## W on Si's site near the interface of Si4O5N2 on Si(001), 1.4 Å into the amorphous Si4O5N2 from interface 2, at a site bonded to 1 N + 3 O
TASK results
remark: one site in one model; shallow levels aren't counted; includes a wider rearrangement of the stack; its rebonding leaves an atom further out short of a bond
equilibrium charge state at E_F = E_VBM of Si: 1 e
equilibrium charge state at E_F = E_C in Si: -1 e